First-principles data

Crystal	Symmetry	Case	Theory	Remark	Result
clean (100) surface of TiN	-	surface Ti atom (bonded to 5 N, and to Xe of the adsorbate; 0.1 Å below the adsorbate-free surface's top heavy atom) beside reacted XeF2 (split into Xe (on Ti) and 2 × F (on Ti)), surface concentration Γ = 0.86 nm⁻²	RPBE ΔSCF on r2SCAN+rVV10 geometries	its lab check passed, but had no case like this; its calibration, in a metal, may not carry over; other products may be lower	Ti 2p3/2 core-level binding energy relative to E$_{F}$ (calibrated against one experimental peak) 454.81 eV
gas-phase ligand-exchange reaction BCl$_{3}$ + SiH(CH$_{3}$)$_{3}$ → BHCl$_{2}$ + SiCl(CH$_{3}$)$_{3}$	-	-	ωB97X-D3(BJ)	-	internuclear separation of the reacting B–Cl bond in the first reactant 1.74 Å; Mayer's bond order for the reacting boron-chlorine bond in the first-listed reactant 1.33; Hirshfeld charge of B in the first reactant 0.16 e; Si–H bond length (reacting bond, second reactant) 1.49 Å; Mayer bond order of the second reactant's reacting silicon–hydrogen bond 0.94; Hirshfeld atomic charge q(Si) in the second reactant 0.36 e
InGaZnO$_{4}$ (amorphous, low density, 4.75 g/cm³)	-	Ga atom (bonded to 5 O; 3.07 Å from the defect) at an O vacancy holding one H (charge +1; as H on metal; the missing O was bonded to 2 In and 1 Zn; nearest metals In at 1.7 Å, In at 2.4 Å, Ga at 3.1 Å, Zn at 3.3 Å and In at 3.6 Å)	r²SCAN	not checked against measurements; a learned potential made the glass; without the cell's charged background, about 0.2 eV higher per unit of positive charge; with the core hole its sign may differ	initial-state gallium 1s core-electron binding energy minus its mean value in the film without defects 0.20 eV; initial-state contribution to the Ga 1s binding energy shift, referenced to the same atom with no defect present 0.06 eV
polar orthorhombic (Pca21) ZrO2 with Ba on 3.12% of the cation sites and compensating vacancies on 1.56% of the O sites	-	(111) film at -2% biaxial strain, one quasi-random Zr31BaO63 cell, single domain, axis 1 the long one and 3 along the polarization as counted from fluorite	PBEsol	not checked against measurements	stiffness coefficient C44 82 GPa; stiffness coefficient C55 86 GPa; stiffness coefficient C66 115 GPa
cubic BN	F$\bar{4}$3m, no. 216	Na incorporated on the B sublattice (Na$_\text{B}$), charge state +1, 3 unpaired electrons, free-carrier scattering neglected, defect concentration 1 × 10²⁰ cm⁻³	PBEsol (partly with r2SCAN force constants) + T-matrix and Boltzmann transport	the same calculation in r2SCAN missed its lab check on dopants that give free carriers; leaves out scattering by the defect's spin or reorientation; from a small supercell, whose images affect the defect strongly	average mass-only phonon-defect scattering rate at 3 THz 0.023 ns⁻¹; average mass-only phonon-defect scattering rate at 4 THz 0.078 ns⁻¹; average mass-only phonon-defect scattering rate at 6 THz 0.48 ns⁻¹; average mass-only phonon-defect scattering rate at 8 THz 2.0 ns⁻¹; average mass-only phonon-defect scattering rate at 12 THz 25 ns⁻¹; average mass-only phonon-defect scattering rate at 16 THz 56 ns⁻¹
gas-phase reaction GaCl(OH)2 → GaCl(OH) + OH	-	-	r2SCAN-D4//PBE0-D3(BJ)	not checked against measurements	reaction enthalpy for bond cleavage at 298 K 403.9 kJ mol⁻¹
the Σ43 (556)[1-10] symmetric tilt grain boundary in bcc Ta	-	-	r²SCAN	a lower structure may exist; may depend on the cell's size	distance from the centre of the largest interstitial void to the nearest atomic nucleus 2.13 Å
t-phase ZrO$_{2}$ (space group P42/nmc) with 18.8 cation% Ce	-	no applied stress, one SQS realization with cell contents Zr$_{26}$Ce$_{6}$O$_{64}$	r²SCAN	not checked against measurements	calculated electronic band gap (counting any defect levels) 2.46 eV
reaction NH* + O* → OH* + N* on Mo/N-terminated β-Mo2N(001)	-	-	harmonic transition-state theory on r2SCAN+rVV10//rev-vdW-DF2	the same calculation in rev-vdW-DF2 missed its lab check on barriers; the barrier may be too low, as DFT didn't follow the whole path; a much lower path may exist	log₁₀(k$_{1}$/s⁻¹), forward step, per site with θ = 1 for each adsorbed reactant, T = 200 °C 0.9; log₁₀(k$_{1}$/s⁻¹), forward step, per site with θ = 1 for each adsorbed reactant, T = 300 °C 2.9; log₁₀(k$_{1}$/s⁻¹), forward step, per site with θ = 1 for each adsorbed reactant, T = 400 °C 4.4; lg(k$_{rev}$/s⁻¹) at 300 °C, site-normalised, unit coverages 5.0
dissociation step H$_{2}$(a) → 2 H(a) over Mo(110) with an adlayer of 1.8 CH$_{2}$CHCH$_{2}$ per nm²	-	lateral cell area: 1.12 nm²	harmonic transition-state theory on RPBE//rev-vdW-DF2	-	lg(k$_{rev}$/s⁻¹) at 300 °C, site-normalised, unit coverages 4.0; decadic logarithm of the reactive sticking coefficient at 300 °C in the absence of blocking by the layer -0.5
a free-standing (001) film of 6 cation layers cut from tetragonal (P42/nmc) ZrO2	-	indexed on a 3.6 × 3.6 × 5.2 Å cell, with 2 × (O added as a peroxide) on each face per 26 Å² cell	r2SCAN+rVV10	not checked against measurements	avg. bond length of surface O (CN = 4) 2.22 Å; mean bond length of peroxide O bound to 2 cations (at the surface) 2.20 Å
orthorhombic Pd$_{5}$In$_{3}$	Pbam, no. 55	structure optimized with r2SCAN, axes chosen so that b > a > c	r2SCAN + Boltzmann transport with a constant relaxation time	this method missed its lab check on Hall coefficients for a constant mean free path; the mean Hall coefficient's sign depends on the scattering that is assumed	ordinary Hall coefficient for B ∥ a and ω$_{cτ}$ ≪ 1 at 295 K (R$_{H}$ < 0 for electrons) 0.143 ×10⁻¹⁰ m³/C; low-field ordinary Hall constant at 295 K for a field applied along the b direction (positive if hole-like) -0.612 ×10⁻¹⁰ m³/C; low-field ordinary Hall coefficient R$_{H}$ at 295 K for B ∥ c 0.832 ×10⁻¹⁰ m³/C; directional mean of the ordinary Hall coefficient for ω$_{cτ}$ ≪ 1 at 295 K (R$_{H}$ < 0 for electrons) 0.121 ×10⁻¹⁰ m³/C